DFT results

rhombohedral Mg4Sb2Te in R-3m, temperature: 300, bands: hse06, carriers: electrons, doping: 19; AMSET without the carriers' screening of phonons (r2SCAN's bands fitted to HSE06's, with spin-orbit coupling); AMSET-calculated electron mobility μ_e at 300 K: 99 cm²/Vs; electron drift mobility along the second-best axis at T = 300 K from AMSET: 105 cm²/Vs; fraction of electron scattering due to polar phonons in the pure crystal at 300 K: 99 %; intrinsic electron–polar-phonon scattering rate at 300 K: 75.2 per ps; AMSET carrier mobility at an n-type doping level of 10¹⁹ cm⁻³ and T = 300 K: 82 cm²/Vs; AMSET n-type conductivity at 300 K for n = 10¹⁹ cm⁻³: 131 S/cm
hexagonal GeSiBr in P6_3/mmc, temperature: 300, bands: hse06, carriers: electrons, doping: 19; AMSET (r2SCAN's bands fitted to HSE06's, with spin-orbit coupling); AMSET-calculated electron mobility μ_e at 300 K: 631 cm²/Vs; electron drift mobility along the second-best axis at T = 300 K from AMSET: 946 cm²/Vs; fraction of electron scattering due to polar phonons in the pure crystal at 300 K: 73 %; intrinsic electron–polar-phonon scattering rate at 300 K: 13.0 per ps; AMSET carrier mobility at an n-type doping level of 10¹⁹ cm⁻³ and T = 300 K: 298 cm²/Vs; AMSET n-type conductivity at 300 K for n = 10¹⁹ cm⁻³: 478 S/cm
rhombohedral ordered Bi2Te2.5S0.5 in R-3m, temperature: 300, bands: hse06, carriers: electrons, doping: 19; AMSET without the carriers' screening of phonons (r2SCAN's bands fitted to HSE06's, with spin-orbit coupling); AMSET-calculated electron mobility μ_e at 300 K: 185 cm²/Vs; electron drift mobility along the second-best axis at T = 300 K from AMSET: 267 cm²/Vs; fraction of electron scattering due to polar phonons in the pure crystal at 300 K: 93 %; intrinsic electron–polar-phonon scattering rate at 300 K: 39.8 per ps; AMSET carrier mobility at an n-type doping level of 10¹⁹ cm⁻³ and T = 300 K: 148 cm²/Vs; AMSET n-type conductivity at 300 K for n = 10¹⁹ cm⁻³: 238 S/cm
monoclinic GaPON2 in P2_1, temperature: 300, bands: hse06, carriers: electrons, doping: 19; AMSET (r2SCAN's bands fitted to HSE06's, with spin-orbit coupling); AMSET-calculated electron mobility μ_e at 300 K: 132 cm²/Vs; electron drift mobility along the second-best axis at T = 300 K from AMSET: 132 cm²/Vs; fraction of electron scattering due to polar phonons in the pure crystal at 300 K: 89 %; intrinsic electron–polar-phonon scattering rate at 300 K: 26.0 per ps; AMSET carrier mobility at an n-type doping level of 10¹⁹ cm⁻³ and T = 300 K: 67 cm²/Vs; AMSET n-type conductivity at 300 K for n = 10¹⁹ cm⁻³: 108 S/cm
monoclinic ordered Sn0.5Ge0.5Te in P2_1/m; AMSET without the carriers' screening of phonons (r2SCAN's bands fitted to HSE06's, with spin-orbit coupling); AMSET-calculated electron mobility μ_e at 300 K: 310 cm²/Vs; n-type PF_max at 300 K calculated with AMSET: 19.3 μW/(cm K²); AMSET-predicted Seebeck coefficient α at 300 K for 10¹⁹ cm⁻³ electron doping: -218 μV K⁻¹; peak dimensionless figure of merit for electron carriers at 300 K with an assumed phonon thermal conductivity κ_ph: 0.44; electron drift mobility along the second-best axis at T = 300 K from AMSET: 55 cm²/Vs; intrinsic electron–polar-phonon scattering rate at 300 K: 24.7 per ps
hexagonal KGeSb in P6_3mc, temperature: 300, bands: hse06, carriers: electrons, doping: 19; AMSET without the carriers' screening of phonons (r2SCAN's bands fitted to HSE06's, with spin-orbit coupling); AMSET-calculated electron mobility μ_e at 300 K: 340 cm²/Vs; electron drift mobility along the second-best axis at T = 300 K from AMSET: 428 cm²/Vs; fraction of electron scattering due to polar phonons in the pure crystal at 300 K: 87 %; intrinsic electron–polar-phonon scattering rate at 300 K: 19.9 per ps; AMSET carrier mobility at an n-type doping level of 10¹⁹ cm⁻³ and T = 300 K: 212 cm²/Vs; AMSET n-type conductivity at 300 K for n = 10¹⁹ cm⁻³: 339 S/cm
triclinic KSb2Se4 in P-1; AMSET without the carriers' screening of phonons (r2SCAN's bands fitted to HSE06's, with spin-orbit coupling); AMSET-calculated electron mobility μ_e at 300 K: 22 cm²/Vs; n-type PF_max at 300 K calculated with AMSET: 7.0 μW/(cm K²); AMSET-predicted Seebeck coefficient α at 300 K for 10¹⁹ cm⁻³ electron doping: -346 μV K⁻¹; peak dimensionless figure of merit for electron carriers at 300 K with an assumed phonon thermal conductivity κ_ph: 0.19; electron drift mobility along the second-best axis at T = 300 K from AMSET: 9 cm²/Vs; intrinsic electron–polar-phonon scattering rate at 300 K: 117.7 per ps
Be3As2 in I-42d, temperature: 300, bands: hse06, carriers: electrons, doping: 19; AMSET without the carriers' screening of phonons (r2SCAN's bands fitted to HSE06's, with spin-orbit coupling); AMSET-calculated electron mobility μ_e at 300 K: 412 cm²/Vs; electron drift mobility along the second-best axis at T = 300 K from AMSET: 533 cm²/Vs; fraction of electron scattering due to polar phonons in the pure crystal at 300 K: 88 %; intrinsic electron–polar-phonon scattering rate at 300 K: 12.7 per ps; AMSET carrier mobility at an n-type doping level of 10¹⁹ cm⁻³ and T = 300 K: 157 cm²/Vs; AMSET n-type conductivity at 300 K for n = 10¹⁹ cm⁻³: 251 S/cm
cubic monocalcium gallate in Fd-3m, temperature: 300, carriers: electrons, doping: 19; AMSET in r2SCAN with spin-orbit coupling; AMSET-calculated electron mobility μ_e at 300 K: 198 cm²/Vs; AMSET-predicted Seebeck coefficient α at 300 K for 10¹⁹ cm⁻³ electron doping: -131 μV K⁻¹; n-type PF_max at 300 K calculated with AMSET: 3.7 μW/(cm K²)
Co4Sn3Ge3Te6 in R-3, temperature: 300, bands: hse06, carriers: electrons, doping: 19; AMSET without the carriers' screening of phonons (r2SCAN's bands fitted to HSE06's, with spin-orbit coupling); AMSET-calculated electron mobility μ_e at 300 K: 39 cm²/Vs; electron drift mobility along the second-best axis at T = 300 K from AMSET: 39 cm²/Vs; fraction of electron scattering due to polar phonons in the pure crystal at 300 K: 87 %; intrinsic electron–polar-phonon scattering rate at 300 K: 28.0 per ps; AMSET carrier mobility at an n-type doping level of 10¹⁹ cm⁻³ and T = 300 K: 28 cm²/Vs; AMSET n-type conductivity at 300 K for n = 10¹⁹ cm⁻³: 45 S/cm
rhombohedral MgSb2Te2Se2 in R-3m, temperature: 300, bands: hse06, carriers: electrons, doping: 19; AMSET without the carriers' screening of phonons (r2SCAN's bands fitted to HSE06's, with spin-orbit coupling); AMSET-calculated electron mobility μ_e at 300 K: 379 cm²/Vs; electron drift mobility along the second-best axis at T = 300 K from AMSET: 502 cm²/Vs; fraction of electron scattering due to polar phonons in the pure crystal at 300 K: 98 %; intrinsic electron–polar-phonon scattering rate at 300 K: 33.3 per ps; AMSET carrier mobility at an n-type doping level of 10¹⁹ cm⁻³ and T = 300 K: 215 cm²/Vs; AMSET n-type conductivity at 300 K for n = 10¹⁹ cm⁻³: 344 S/cm
monoclinic GaGeO2N in C2/m, temperature: 300, bands: hse06, carriers: electrons, doping: 19; AMSET (r2SCAN's bands fitted to HSE06's, with spin-orbit coupling); AMSET-calculated electron mobility μ_e at 300 K: 445 cm²/Vs; electron drift mobility along the second-best axis at T = 300 K from AMSET: 454 cm²/Vs; fraction of electron scattering due to polar phonons in the pure crystal at 300 K: 92 %; intrinsic electron–polar-phonon scattering rate at 300 K: 13.7 per ps; AMSET carrier mobility at an n-type doping level of 10¹⁹ cm⁻³ and T = 300 K: 197 cm²/Vs; AMSET n-type conductivity at 300 K for n = 10¹⁹ cm⁻³: 316 S/cm
cubic Hf3Ni3Sb4 in I-43d, temperature: 300, bands: hse06, carriers: electrons, doping: 19; AMSET without the carriers' screening of phonons (r2SCAN's bands fitted to HSE06's, with spin-orbit coupling); AMSET-calculated electron mobility μ_e at 300 K: 269 cm²/Vs; electron drift mobility along the second-best axis at T = 300 K from AMSET: 269 cm²/Vs; fraction of electron scattering due to polar phonons in the pure crystal at 300 K: 95 %; intrinsic electron–polar-phonon scattering rate at 300 K: 16.9 per ps; AMSET carrier mobility at an n-type doping level of 10¹⁹ cm⁻³ and T = 300 K: 215 cm²/Vs; AMSET n-type conductivity at 300 K for n = 10¹⁹ cm⁻³: 344 S/cm
Ge2SeS in Pmc21; AMSET (r2SCAN's bands fitted to HSE06's, with spin-orbit coupling); AMSET-calculated electron mobility μ_e at 300 K: 140 cm²/Vs; n-type PF_max at 300 K calculated with AMSET: 24.6 μW/(cm K²); AMSET-predicted Seebeck coefficient α at 300 K for 10¹⁹ cm⁻³ electron doping: -224 μV K⁻¹; peak dimensionless figure of merit for electron carriers at 300 K with an assumed phonon thermal conductivity κ_ph: 0.39; electron drift mobility along the second-best axis at T = 300 K from AMSET: 34 cm²/Vs; intrinsic electron–polar-phonon scattering rate at 300 K: 42.2 per ps